Calculated properties

crystal  system  method  remark  result
H3O⁺-mediated Sc–N bond hydrolysis in Sc(OH)F(H2O)–NHSc(OH)2(H2O) (ScN cluster model) in aqueous solution  1 M etchant, +3 explicit H2O, hydrolytic cleavage  r²SCAN-D4/SMD//B3LYP-D4  this method missed its lab check; includes the metal's uptake of water; the metal may hold too few waters; forms with a further bridge, which can be much lower, were left out  Gibbs energy change ΔG for forming the prereaction complex from the separated reactants at 25 °C -120.1 kJ mol⁻¹; TS Gibbs energy relative to the separated reactants at 25 °C (Sc-N breaks, H transfers) -70.3 kJ mol⁻¹; relative free energy of the product complex (PC) at 25 °C, with the sum of the isolated reactants set to zero -179.7 kJ mol⁻¹
oxidative attack of Br2 on the Al–Sb bond of the AlCl2(H2O)–SbH2 cluster model of AlSb in water  3 additional explicit water molecules, 1 M etchant, single-step oxidation  ωB97M-V/C-PCM//B3LYP-D4  this method missed its lab check; includes the metal's uptake of water; the metal may hold too few waters  Gibbs energy change ΔG for forming the prereaction complex from the separated reactants at 25 °C -8.2 kJ mol⁻¹; relative free energy of the product complex (PC) at 25 °C, with the sum of the isolated reactants set to zero -349.4 kJ mol⁻¹
the aqueous cleavage of the Si-N bond of Si(NHSiH3)2(OH)-NHSiH3 (a cluster model of silicon nitride) by HO2⁻ (keeping its O-O bond)  3 further explicit waters, etchant at 1 mol/L, associative path  PBE0-D3(BJ)/SMD//B3LYP-D4  this method missed its lab check  Gibbs energy change ΔG for forming the prereaction complex from the separated reactants at 25 °C -11.7 kJ mol⁻¹; first transition-state free energy referenced to the reactants at infinite separation (silicon–oxygen bond formation, 25 °C) 38.0 kJ mol⁻¹; G(first intermediate, adduct) − G(separated reactants) at 25 °C 26.6 kJ mol⁻¹; Gibbs energy ΔG of transition state 2 (transfer of hydrogen) relative to the infinitely separated reactants at 25 °C 46.3 kJ mol⁻¹; relative free energy at 25 °C of the adduct formed as the second intermediate, with the sum of the isolated reactants set to zero 38.7 kJ mol⁻¹; relative Gibbs energy of intermediate 3 (adduct, 25 °C, separated reactants = 0) 36.5 kJ mol⁻¹
Ge-Ge bond scission of the Ge model cluster Ge(GeH3)2(OH)-GeH3 by H3O⁺-mediated acid hydrolysis in water  microsolvated by 3 additional H2O, c(etchant) = 1 mol/L, direct path without an adduct  ωB97M-V/C-PCM//B3LYP-D4  this method missed its lab check; probably too high, as the hydronium must stay beside the bond  Gibbs energy change ΔG for forming the prereaction complex from the separated reactants at 25 °C 25.4 kJ mol⁻¹; Gibbs free energy of the TS relative to separated reactants, Ge-O formation with Ge-Ge cleavage and H transfer, at 25 °C 184.7 kJ mol⁻¹; relative free energy of the product complex (PC) at 25 °C, with the sum of the isolated reactants set to zero 34.0 kJ mol⁻¹
Si-Si scission by HF2⁻(aq) (Si model cluster: Si(OH)3-SiH(SiH3)2)  1 M etchant, 3 more waters treated explicitly, associative channel  LC-ωPBE-D3(BJ)/SMD//B3LYP-D4  this method missed its lab check  Gibbs energy change ΔG for forming the prereaction complex from the separated reactants at 25 °C 12.9 kJ mol⁻¹; first transition-state free energy referenced to the reactants at infinite separation (silicon–fluorine bond formation, 25 °C) 50.8 kJ mol⁻¹; G(first intermediate, adduct) − G(separated reactants) at 25 °C 30.3 kJ mol⁻¹; ΔG(TS2, Si–Si cleavage) vs. separated reactants at 25 °C 68.1 kJ mol⁻¹; Gibbs free energy of the second intermediate (bond cleaved, new group on the central atom) relative to the separated reactants at 25 °C 31.5 kJ mol⁻¹; ΔG‡ for H transfer via TS3 measured from the separated reactants at 25 °C 41.5 kJ mol⁻¹
aqueous Si(OH)2F-OSi(OH)3 + HF2⁻ reaction (Si–O cleavage, SiO2 cluster model)  1 M etchant, 3 more waters treated explicitly, associative channel  ωB97M-V/C-PCM//B3LYP-D4  this method missed its lab check  Gibbs energy change ΔG for forming the prereaction complex from the separated reactants at 25 °C -10.6 kJ mol⁻¹
the aqueous cleavage of the Si-N bond of Si(OH)2F-NHSiH3 (a cluster model of silicon nitride) by HO2⁻ (keeping its O-O bond)  3 further explicit waters, etchant at 1 mol/L, associative path  PBE0-D3(BJ)/SMD//B3LYP-D4  this method missed its lab check  Gibbs energy change ΔG for forming the prereaction complex from the separated reactants at 25 °C -25.3 kJ mol⁻¹; first transition-state free energy referenced to the reactants at infinite separation (silicon–oxygen bond formation, 25 °C) 11.3 kJ mol⁻¹; G(first intermediate, adduct) − G(separated reactants) at 25 °C -12.8 kJ mol⁻¹; relative free energy at 25 °C of the adduct formed as the second intermediate, with the sum of the isolated reactants set to zero 8.9 kJ mol⁻¹; Gibbs free energy of TS3 (Si-N bond cleavage) relative to the separated reactants at 25 °C 21.6 kJ mol⁻¹; relative free energy of the product complex (PC) at 25 °C, with the sum of the isolated reactants set to zero -33.9 kJ mol⁻¹
the aqueous oxidation of the Si-Si bond of Si(OH)3-SiH2F (a cluster model of silicon) by peracetic acid  3 further explicit waters, etchant at 1 mol/L, multistep oxidation  ωB97M-V/C-PCM//B3LYP-D4  this method missed its lab check  Gibbs energy change ΔG for forming the prereaction complex from the separated reactants at 25 °C 16.1 kJ mol⁻¹; intermediate Gibbs free energy w.r.t. reactants at infinite separation (unbroken bond, 25 °C) 40.7 kJ mol⁻¹; relative Gibbs energy of TS2 at 25 °C (forming Si–O, breaking Si–Si and O–O, separated reactants = 0) 63.2 kJ mol⁻¹; relative free energy of the product complex (PC) at 25 °C, with the sum of the isolated reactants set to zero -567.3 kJ mol⁻¹
reaction of H2F3⁻(aq) with the low-k SiOCH model cluster Si(CH3)2(OH)-OSi(OH)3 that cleaves the Si–O bond  1 M etchant, 3 more waters treated explicitly, associative channel  r²SCAN-D4/SMD//B3LYP-D4  this method missed its lab check  Gibbs energy change ΔG for forming the prereaction complex from the separated reactants at 25 °C -14.6 kJ mol⁻¹; G(TS1) − G(separated reactants) for Si–F bond formation with H transfer at 25 °C 62.6 kJ mol⁻¹; G_rel of the intermediate (adduct, 25 °C, separated reactants as reference) 57.7 kJ mol⁻¹; Gibbs energy of the Si–O cleavage transition state (TS2) at 25 °C measured from the reactants at infinite separation 61.9 kJ mol⁻¹; relative free energy of the product complex (PC) at 25 °C, with the sum of the isolated reactants set to zero -11.7 kJ mol⁻¹
aqueous oxidation of the Si-H bond of SiH-H on an edge of a ten-atom cage cut from silicon and capped with H, as on a (100) face (a cluster model of silicon) by peracetic acid with HF  3 extra explicit H2O, preassociated etchant at 1 mol/L, concerted oxidation  ωB97M-V/SMD//B3LYP-D4  this method missed its lab check  Gibbs energy change ΔG for forming the prereaction complex from the separated reactants at 25 °C 25.6 kJ mol⁻¹; Gibbs free energy of activation relative to the separated reactants at 25 °C (Si–O and H–O forming, Si–H and O–O breaking, 4 H transferred) 132.9 kJ mol⁻¹; relative free energy of the product complex (PC) at 25 °C, with the sum of the isolated reactants set to zero -394.0 kJ mol⁻¹
reaction of the F⁻ anion with InCl2(H2O)–OIn(OH)2(H2O) (model compound for In2O3) that cleaves the In–O linkage in water  microsolvated by 3 extra waters, 1 mol/L etchant, metal binds the entering ligand first  ωB97M-V/C-PCM//B3LYP-D4  this method missed its lab check; includes the metal's uptake of water; the metal may hold too few waters; forms with a further bridge, which can be much lower, were left out  Gibbs energy change ΔG for forming the prereaction complex from the separated reactants at 25 °C -92.0 kJ mol⁻¹; first transition-state free energy referenced to the reactants at infinite separation (indium–fluorine bond formation, 25 °C) -54.5 kJ mol⁻¹; Gibbs free energy of the intermediate (bond intact, new non-water ligand on the metal) relative to the separated reactants at 25 °C -104.4 kJ mol⁻¹; Gibbs energy of the In–O cleavage transition state (TS2) at 25 °C measured from the reactants at infinite separation -53.5 kJ mol⁻¹; relative free energy of the product complex (PC) at 25 °C, with the sum of the isolated reactants set to zero -74.6 kJ mol⁻¹
Si–H oxidation in Si(SiH3)3–H (Si model cluster) by HO2⁻(aq)  multi-step oxidation in 1 M etchant, no added explicit water molecules  r²SCAN-D4/SMD//B3LYP-D4  this method missed its lab check; with so few waters the separated reactants lie too high, so the etchant seems too reactive  Gibbs energy change ΔG for forming the prereaction complex from the separated reactants at 25 °C 23.3 kJ mol⁻¹; G_rel of the intermediate (adduct, 25 °C, separated reactants as reference) -16.3 kJ mol⁻¹; relative free energy ΔG of transition state 2 (H–O formation with rupture of Si–H and O–O) at 25 °C with the separated reactants taken as zero 7.5 kJ mol⁻¹; relative free energy of the product complex (PC) at 25 °C, with the sum of the isolated reactants set to zero -426.7 kJ mol⁻¹